First-principles data

Crystal	Symmetry	System	Functional	Electron affinity (EA) [eV]
Mg2WO5	Cmcm, no. 63	(100)-oriented surface, top layer Mg2WO5, then Mg2WO5, from the bulk band edges	r2SCAN	4.21
Ba3B2N4	P212121, no. 19	(102)-oriented surface, top layer a half layer of N, then a half layer of Ba, a half layer of N and N, from the bulk band edges	HSE06	0.42
AgCd2AlTe4	I-42m	(110) surface, ending in AgAlTe2 over Te, from the bulk band edges	r²SCAN+rVV10	4.04
Sb2S3	P21/m	(101) surface, ending in S over Sb, from the bulk band edges	HSE06	3.94